Calculated properties

Within DFT-LDA, ZrHf2N in P4/nmm is found to have a calculated energy band gap of 0.0 eV.
K2SeF2Cl4 in I4/mmm was studied in hybrid DFT (HSE06), where its calculated energy band gap equals 3.4 eV.
monoclinic BiBrCaSe$_{2}$ in #12 (constrained to the CaBiS$_{2}$Br lattice) was studied in hybrid DFT (HSE06), where its calculated energy band gap equals 2.5 eV.
cubic CuF$_{4}$In in #215 (at 4 GPa) was studied in WC, where its calculated energy band gap equals 0.0 eV.